Simulation summary

DFT-PBE gives a neutral C monovacancy in Ti4Al2CN in No. 164 (supercell size: 32 atoms) a mean outward displacement of first-shell atoms from the defect site of 0.065 Å and a largest displacement magnitude among host-lattice atoms of 0.065 Å.

DFT-PBEsol predicts that a neutral Mg monovacancy in MgY2 in No. 155 (supercell size: 24 atoms) has a mean outward displacement of first-shell atoms from the defect site of 0.010 Å and a largest displacement magnitude among host-lattice atoms of 0.077 Å.

DFT (LDA) predicts that a neutral W-on-V antisite in VW2N3 in R32 (24-atom cell) has a mean outward displacement of first-shell atoms from the defect site of 0.026 Å and a largest displacement magnitude among host-lattice atoms of 0.028 Å.

DFT-PBEsol predicts that a neutral Mg monovacancy in Sc2MgO4 in No. 227 (supercell size: 28 atoms) has a mean outward displacement of first-shell atoms from the defect site of 0.177 Å and a largest displacement magnitude among host-lattice atoms of 0.178 Å.